Simulation summary

Crystal	Symmetry	System	Theory	Remark	Result
Hg2SSe	P3m1	(0001) in-plane biaxial strain of +1.2%	Stillinger-Weber (force field)	-	volume 26.9 Å³/atom
TiVO4	P2	-	GGA-PBE	-	density of states within about 0.4 eV of the Fermi level 0.307 states/eV per atom; largest spin moment on one atom 0.930 μB
HgSnSe2	Cm	(001) biaxial strain, ε∥ = +1%, ε⊥ = 0	PBE+D3(BJ)	-	mean distance to the nearest neighbour 2.673 Å; shortest distance from Sn to its first shell of neighbours 2.630 Å; longest distance from Sn to its first shell of neighbours 2.761 Å
ZrSSe	-	freestanding sheet	HSE03	-	computed smallest direct gap 1.862 eV
Fe2CoPt3Ni2	Cmmm	-	SevenNet-0 (machine-learned potential)	-	shear modulus (Hill average) 59.15 GPa; Young's modulus (Hill average) 158.1 GPa; Poisson's ratio (Hill average) 0.336; longitudinal speed of sound in a polycrystal 4.124 km/s; transverse speed of sound in a polycrystal 2.049 km/s; elastic Debye temperature 292.2 K
Al2GaN3	P3m1	(11-20) in-plane biaxial strain of -1%	GGA-PBEsol	-	volume 10.6 Å³/atom
W3MoSe6Te2	-	freestanding sheet, uniaxial strain of +2% in the sheet plane, transverse to the shortest primitive vector, no Poisson relaxation	GGA-PBE	-	energy relative to the unstrained cell 4.270 meV/atom; uniaxial stress, positive in tension 2.020 N/m
Ga2BiLaO6	P4/mmm	under 6 GPa	GGA-PBE	-	change in volume -3.179 %
AlBAs2	R3m	at the lattice parameters of AlBP2	r²SCAN	without LO-TO splitting	highest zone-center phonon 718 cm-1
ZnMgO2	P4/mmm	-	GGA-PBEsol	-	lowest optical phonon at the zone centre (negative if imaginary) 185.3 cm⁻¹; mean electronic relative permittivity 4.274
Sc4InN5	Immm	+1.6% biaxial strain in the (010) plane	PET-MAD-S 1.6 (machine-learned potential)	-	volume 11.8 Å³/atom
SnGeSi	Imm2	-	AM05	doubtful: it includes the strain energy of another functional's geometry	formation energy 0.09 eV/atom
Al3P2As	I-4m2	-	rev-vdW-DF2	without LO-TO splitting	highest zone-center phonon 432 cm-1
manganese(II) telluride	P6_3/mmc	(0001) in-plane biaxial strain of -0.5%	GGA-PBE	-	magnetic moment 0.00 μB/atom
Zr3HfO8	P-42m	-	r²SCAN	-	volume 11.2 Å³/atom
ZrHfP2Cl2	-	freestanding sheet	GGA-PBEsol	doubtful	ionization potential 6.56 eV